First-principles data

glassy InGaZnO4, In atom (neighbours O at 2.07, 2.10, 2.13, 2.20, 2.28 and 2.62 Å; nearest metal Zn at 3.02 Å; 5.27 Å from the defect) at an O vacancy (charge +1; the missing O was bonded to 1 In, 1 Ga and 1 Zn; nearest metals Zn at 1.9 Å, Ga at 2.0 Å, In at 2.6 Å, Ga at 2.6 Å and In at 2.9 Å)
functional: LAK on r2SCAN geometries
remark: not checked against measurements; a learned potential made the glass; it may ionize in a larger cell; the isotropic part lacks core polarization; this form is never the stable one in HSE06
¹¹⁵In hyperfine tensor average (Axx + Ayy + Azz)/3: 128 MHz
principal hyperfine parameter Aii of ¹¹⁵In (smallest in magnitude): 125 MHz
¹¹⁵In HFCC (intermediate-magnitude principal component): 125 MHz
largest-magnitude eigenvalue of the In-115 hyperfine matrix: 134 MHz